crystal	space group	theory	result
AtK2O6Rb3	C2/m, #12	r2SCAN shifted to the HSE06 gap	long-wavelength limit of the optical refractive index n_∞ 1.77; high-frequency relative permittivity 3.12; refractive index at 589 nm 1.82; static electronic birefringence 0.017; birefringence at a wavelength of 589 nm 0.022; direct optical absorption onset E_onset at 1 μm⁻¹ 3.10 eV
Rb2Mo(O2)4	P21/c	r2SCAN shifted to the HSE06 gap	long-wavelength limit of the optical refractive index n_∞ 1.77; high-frequency relative permittivity 3.14; refractive index at 589 nm 1.81; static electronic birefringence 0.021; birefringence at a wavelength of 589 nm 0.020; Abbe's number 22
RbRu(NH3)6(ClO4)2Cl2	R-3	r2SCAN+rVV10 shifted to the HSE06 gap	long-wavelength limit of the optical refractive index n_∞ 1.61; high-frequency relative permittivity 2.60; refractive index at 589 nm 1.63; static electronic birefringence 0.002; birefringence at a wavelength of 589 nm 0.003; Abbe's number 61
C13H8N2O5	Fdd2, #43	r2SCAN+rVV10 shifted to the HSE06 gap	long-wavelength limit of the optical refractive index n_∞ 1.83; high-frequency relative permittivity 3.37; refractive index at 589 nm 1.91; static electronic birefringence 0.182; birefringence at a wavelength of 589 nm 0.202; Abbe's number 14
Pm2TbTe6Tl3	C2/m, #12	r2SCAN+rVV10 shifted to the HSE06 gap	long-wavelength limit of the optical refractive index n_∞ 3.01; high-frequency relative permittivity 9.06; refractive index at 589 nm 3.55; static electronic birefringence 0.036; birefringence at a wavelength of 589 nm 0.031; direct optical absorption onset E_onset at 1 μm⁻¹ 2.22 eV
Na2Zn(PO4)(OH)	P21/c	r2SCAN shifted to the HSE06 gap	long-wavelength limit of the optical refractive index n_∞ 1.56; high-frequency relative permittivity 2.43; refractive index at 589 nm 1.57; static electronic birefringence 0.016; birefringence at a wavelength of 589 nm 0.016; Abbe's number 65
Cr3MgO24S3Se3	P1, #1	r2SCAN+U shifted to the HSE06 gap	long-wavelength limit of the optical refractive index n_∞ 2.00; high-frequency relative permittivity 4.01; refractive index at 589 nm 1.59; static electronic birefringence 0.214; birefringence at a wavelength of 589 nm 0.620; direct optical absorption onset E_onset at 1 μm⁻¹ 1.50 eV
La3MoO7	Pmn21, #31	r2SCAN+U shifted to the HSE06 gap	long-wavelength limit of the optical refractive index n_∞ 2.25; high-frequency relative permittivity 5.07; refractive index at 589 nm 1.95; static electronic birefringence 0.133; birefringence at a wavelength of 589 nm 1.117; direct optical absorption onset E_onset at 1 μm⁻¹ 1.73 eV
HfO8Si2Zr	I-4m2, #119	r2SCAN shifted to the HSE06 gap	long-wavelength limit of the optical refractive index n_∞ 1.88; high-frequency relative permittivity 3.52; refractive index at 589 nm 1.90; static electronic birefringence 0.055; birefringence at a wavelength of 589 nm 0.056; Abbe's number 56
Cl5Tl2V	P4/mmm, #123	r2SCAN+U+rVV10 shifted to the HSE06 gap	long-wavelength limit of the optical refractive index n_∞ 1.95; high-frequency relative permittivity 3.79; refractive index at 589 nm 2.01; static electronic birefringence 0.032; birefringence at a wavelength of 589 nm 0.049; Abbe's number 21
Al2MgO6Ti	R3, #146	r2SCAN shifted to the HSE06 gap	long-wavelength limit of the optical refractive index n_∞ 1.92; high-frequency relative permittivity 3.68; refractive index at 589 nm 1.95; static electronic birefringence 0.062; birefringence at a wavelength of 589 nm 0.069; Abbe's number 37
CdClF2Rb	P4mm, #99	r2SCAN shifted to the HSE06 gap	long-wavelength limit of the optical refractive index n_∞ 1.56; high-frequency relative permittivity 2.42; refractive index at 589 nm 1.57; static electronic birefringence 0.048; birefringence at a wavelength of 589 nm 0.053; Abbe's number 49